First-principles data

| formula | symmetry | system | functional | result |
|---|---|---|---|---|
| orthorhombic NaHf4N5 | Immm, no. 71 | - | GGA-PBEsol | minimum eigenvalue of the electron-phonon resistivity tensor ρe-ph at 300 K 25.63 micro-ohm cm; ratio of the largest to the smallest principal resistivity 5.27; ρph(77 K) from Ziman's resistivity formula 4.17 micro-ohm cm; phonon-limited temperature coefficient of resistivity α (300 K) 0.430 % per K; Drude relaxation time at 300 K 6.6 fs; Drude plasma frequency ωp from PBEsol 4.53 eV |
| tetragonal BaMg2Si2 | I4/mmm, no. 139 | - | r²SCAN | minimum eigenvalue of the electron-phonon resistivity tensor ρe-ph at 300 K 59.05 micro-ohm cm |
| hexagonal DyNi3Be2 | P6/mmm, no. 191 | spin-orbit: if heavy | r²SCAN | minimum eigenvalue of the electron-phonon resistivity tensor ρe-ph at 300 K 6.86 micro-ohm cm; ratio of the largest to the smallest principal resistivity 2.86; ρph(77 K) from Ziman's formula (r2SCAN, with any SOC correction) 1.57 micro-ohm cm; phonon-limited TCR at 300 K (r2SCAN, including any SOC correction) 0.404 % per K; electron transport relaxation time τtr at 300 K (Drude model, r2SCAN, incl. any SOC correction) 16.7 fs; Drude plasma energy at the r2SCAN level, with any correction for the spin-orbit interaction 4.91 eV |
| tetragonal KCu4Se3 | P4/mmm, no. 123 | - | GGA-PBEsol | minimum eigenvalue of the electron-phonon resistivity tensor ρe-ph at 300 K 57.12 micro-ohm cm; ratio of the largest to the smallest principal resistivity 4.46; ρph(77 K) from Ziman's resistivity formula 16.85 micro-ohm cm; phonon-limited temperature coefficient of resistivity α (300 K) 0.343 % per K; Drude relaxation time at 300 K 11.5 fs; Drude plasma frequency ωp from PBEsol 2.35 eV |
| rhombohedral La5Th3Sb8 | R-3m, no. 166 | - | r²SCAN | minimum eigenvalue of the electron-phonon resistivity tensor ρe-ph at 300 K 22.71 micro-ohm cm |
| monoclinic Sc5GeSe5 | C2/m, no. 12 | - | GGA-PBEsol | minimum eigenvalue of the electron-phonon resistivity tensor ρe-ph at 300 K 23.91 micro-ohm cm; ratio of the largest to the smallest principal resistivity 1.27; ρph(77 K) from Ziman's resistivity formula 3.25 micro-ohm cm; phonon-limited temperature coefficient of resistivity α (300 K) 0.380 % per K; Drude relaxation time at 300 K 21.6 fs; Drude plasma frequency ωp from PBEsol 2.91 eV |
| tetragonal Nb2Cu | P4/nmm, no. 129 | - | r²SCAN | minimum eigenvalue of the electron-phonon resistivity tensor ρe-ph at 300 K 23.08 micro-ohm cm |
| tetragonal Zr4RhSi | I422, no. 97 | - | GGA-PBEsol | minimum eigenvalue of the electron-phonon resistivity tensor ρe-ph at 300 K 48.58 micro-ohm cm; ratio of the largest to the smallest principal resistivity 4.03; ρph(77 K) from Ziman's resistivity formula 16.70 micro-ohm cm; phonon-limited temperature coefficient of resistivity α (300 K) 0.357 % per K; Drude relaxation time at 300 K 8.1 fs; Drude plasma frequency ωp from PBEsol 2.49 eV |
| orthorhombic V6GaC4 | Cmcm, no. 63 | - | GGA-PBEsol | minimum eigenvalue of the electron-phonon resistivity tensor ρe-ph at 300 K 40.73 micro-ohm cm; ratio of the largest to the smallest principal resistivity 1.56; ρph(77 K) from Ziman's resistivity formula 3.49 micro-ohm cm; phonon-limited temperature coefficient of resistivity α (300 K) 0.444 % per K; Drude relaxation time at 300 K 14.2 fs; Drude plasma frequency ωp from PBEsol 2.72 eV |
| monoclinic Tb2PtCu | P2_1/m, no. 11 | - | r²SCAN | minimum eigenvalue of the electron-phonon resistivity tensor ρe-ph at 300 K 19.14 micro-ohm cm |
| ScNb4C4 | I4/m | - | r²SCAN | minimum eigenvalue of the electron-phonon resistivity tensor ρe-ph at 300 K 9.13 micro-ohm cm |
| orthorhombic Zr2Al3 | Fdd2, no. 43 | spin-orbit: if heavy | r²SCAN | minimum eigenvalue of the electron-phonon resistivity tensor ρe-ph at 300 K 24.21 micro-ohm cm; ratio of the largest to the smallest principal resistivity 2.40; ρph(77 K) from Ziman's formula (r2SCAN, with any SOC correction) 4.80 micro-ohm cm; phonon-limited TCR at 300 K (r2SCAN, including any SOC correction) 0.378 % per K; electron transport relaxation time τtr at 300 K (Drude model, r2SCAN, incl. any SOC correction) 13.5 fs; Drude plasma energy at the r2SCAN level, with any correction for the spin-orbit interaction 3.18 eV |